First-principles data

Task: estimate the HSE06 hybrid DFT result for AgZnInSe3 in Cm.
Answer: calculated widest gap near the Fermi level 0.940 eV and calculated gap between filled and empty levels 0.940 eV

Q: What does HISS give for a Ge substitutional on Si (6-fold site) in Hf2Ni12Si7 in P-3 (1 out of 14)?
A: The density of states within about 0.4 eV of the Fermi level is 0.329 states/eV per atom.